| crystal | case | method | remark | result |
|---|---|---|---|---|
| non-crystalline GeS₂ | reaction Ge-S + H2O → Ge-OH + H-S of one molecule with one Ge-S bond, scission of a representative 2.23 Å bond, with 4 S around the attacked germanium and 2 Ge subtending 109° at the leaving sulfur | transition-state theory on r2SCAN+rVV10 | not checked against measurements; a learned potential made the glass; other bonds change too; may be several orders of magnitude too high; includes the molecule's move from another atom, where it may react more easily; rough, as the saddle's unstable mode wasn't resolved; no tunnelling or back reaction | log10 of the rate constant in s⁻¹ from the pre-reaction complex at 25 °C -4.2 |
| isolated neutral Ar–Ru atom pair | lowest state found, E(AB) − E(A) − E(B) | scalar-relativistic MP2 | not checked against measurements | pair potential V(r) at r = 2.4 Å 0.566 eV; pair potential V(r) at r = 2.6 Å 0.290 eV; pair potential V(r) at r = 2.8 Å 0.149 eV; pair potential V(r) at r = 3 Å 0.072 eV; pair potential V(r) at r = 3.25 Å 0.019 eV |